anticotunnite Li2O, (0 0 1) slab, 14.6 Å thick by GLLB-SC → calculated minimum direct band gap 7.246 eV
CuZrF6 in C2/m, No. 12 by SevenNet-0 (machine-learned potential) (remark: without LO-TO splitting) → highest optical phonon frequency at Γ 596 cm^-1
HfTi2Al2 in P4/mbm, (100) surface, 3.7 Å film by r2SCAN meta-GGA → near-Fermi-level density of states (DOS, window half-width ≈ 0.2 eV) 1.246 states/eV per atom
AgF in P63/mmc, No. 194, (10-10) slab, 10.6 Å thick by r2SCAN+SOC (remark: doubtful) → work function 5.30 eV